Computed values

| Formula | Space group | System | Method | Remark | Result |
|---|---|---|---|---|---|
| AuAl₂ (purple gold) | Fm-3m | V_Al–He complex, helium with 7 Al and 6 Au in its coordination shell | PBEsol on rescaled r2SCAN geometries | not checked against measurements; a site further from the vacancy may bind it more | vacancy trapping energy of interstitial helium neglecting zero-point energy (positive when trapping is favorable) 0.01 eV; E_b(He–vacancy) for interstitial He (positive = bound, incl. r²SCAN ZPE) 0.02 eV |
| WN (tungsten mononitride) | Pm-3m | V_N–He complex, He in 5-fold N coordination | r2SCAN+rVV10 on rescaled r2SCAN geometries | not checked against measurements; a site further from the vacancy may bind it more | vacancy trapping energy of interstitial helium neglecting zero-point energy (positive when trapping is favorable) 0.04 eV; E_b(He–vacancy) for interstitial He (positive = bound, incl. r²SCAN ZPE) 0.05 eV |
| RhAl | Pm-3m | He trapped at a vacancy of Rh, He next to 8 Al and 6 Rh | r2SCAN | not checked against measurements | vacancy trapping energy of interstitial helium neglecting zero-point energy (positive when trapping is favorable) 3.97 eV; interstitial He–vacancy binding energy including zero-point energy (positive = attractive) 4.00 eV |
| RuO₂ (ruthenium oxide) | P4₂/mnm | V_Ru–He complex, He in 6-fold O coordination | r2SCAN | not checked against measurements; run without spin, though r2SCAN would give the crystal moments | vacancy trapping energy of interstitial helium neglecting zero-point energy (positive when trapping is favorable) 1.53 eV; interstitial He–vacancy binding energy including zero-point energy (positive = attractive) 1.57 eV |